Calculated properties

At the DFT-r2SCAN level, orthorhombic V$_{2}$Zn (Fmmm) shows a net spin moment of 0.00 μ_B/atom.

At the DFT-r2SCAN level, tetragonal LaRh$_{2}$Cu$_{4}$ (I4/mmm) shows a net spin moment of 0.18 μ_B/atom.